- SnGeSe$_{4}$ in P$\bar{3}$m1: DFT-r2SCAN D(E) averaged from about 0.4 eV below to about 0.4 eV above E$_{F}$ 0.200 states/eV per atom